First-principles data

CrMn4Co10Si5 (R-3m) by DFT-PBE -> formation enthalpy -0.42 eV per atom